First-principles data

r2SCAN meta-GGA run on Y2Pd4Sn in R-3m, (10-11) surface, 7.7 Å film finished: density of states within about 0.2 eV of the Fermi energy = 0.539 states/eV per atom